Computed values

When gaseous PhSH (name: benzenethiol) is calculated with G0W0@ωB97X-D3(BJ)//ωB97X-D3(BJ) (remark: not checked against measurements), the EB of occupied level 14 (numbered from the HOMO, degenerate levels grouped) is 22.3 eV, the EB of occupied level 15 (numbered from the HOMO, degenerate levels grouped) is 23.8 eV, the EB of occupied level 16 (numbered from the HOMO, degenerate levels grouped) is 24.5 eV and the EB of occupied level 17 (numbered from the HOMO, degenerate levels grouped) is 26.7 eV. When gaseous Si3Cl8 (name: octachlorotrisilane) is calculated with G0W0@ωB97X-D3(BJ)//ωB97X-D3(BJ) (remark: not checked against measurements), the EB of occupied level 14 (numbered from the HOMO, degenerate levels grouped) is 25.6 eV, the EB of occupied level 15 (numbered from the HOMO, degenerate levels grouped) is 26.5 eV and the EB of occupied level 16 (numbered from the HOMO, degenerate levels grouped) is 26.8 eV. When gaseous Zn(NHtBu)2 (name: bis(tert-butylamido)zinc) is calculated with G0W0@ωB97X-D3(BJ)//ωB97X-D3(BJ) (remark: not checked against measurements), the EB of occupied level 14 (numbered from the HOMO, degenerate levels grouped) is 15.1 eV, the EB of occupied level 15 (numbered from the HOMO, degenerate levels grouped) is 15.5 eV, the EB of occupied level 16 (numbered from the HOMO, degenerate levels grouped) is 15.7 eV, the EB of occupied level 17 (numbered from the HOMO, degenerate levels grouped) is 16.6 eV, the EB of occupied level 18 (numbered from the HOMO, degenerate levels grouped) is 16.6 eV and the EB of occupied level 19 (numbered from the HOMO, degenerate levels grouped) is 16.9 eV. When gaseous ZnMe(tBu) (name: (tert-butyl)(methyl)zinc) is calculated with G0W0@ωB97X-D3(BJ)//ωB97X-D3(BJ) (remark: not checked against measurements), the EB of occupied level 14 (numbered from the HOMO, degenerate levels grouped) is 24.8 eV. We ran G0W0@ωB97X-D3(BJ)//ωB97X-D3(BJ) on gaseous InMe2(iBu) (name: isobutyldimethylindium) (remark: not checked against measurements) and found that its EB of occupied level 14 (numbered from the HOMO, degenerate levels grouped) is 22.2 eV, its EB of occupied level 15 (numbered from the HOMO, degenerate levels grouped) is 23.7 eV, its EB of occupied level 16 (numbered from the HOMO, degenerate levels grouped) is 23.7 eV and its EB of occupied level 17 (numbered from the HOMO, degenerate levels grouped) is 25.2 eV. We ran G0W0@ωB97X-D3(BJ)//ωB97X-D3(BJ) on gaseous Ga(CH2Ph)Cl2 (name: (benzyl)dichlorogallium) (remark: not checked against measurements) and found that its EB of occupied level 14 (numbered from the HOMO, degenerate levels grouped) is 15.8 eV, its EB of occupied level 15 (numbered from the HOMO, degenerate levels grouped) is 17.3 eV, its EB of occupied level 16 (numbered from the HOMO, degenerate levels grouped) is 19.3 eV, its EB of occupied level 17 (numbered from the HOMO, degenerate levels grouped) is 20.0 eV, its EB of occupied level 18 (numbered from the HOMO, degenerate levels grouped) is 22.1 eV and its EB of occupied level 19 (numbered from the HOMO, degenerate levels grouped) is 23.8 eV.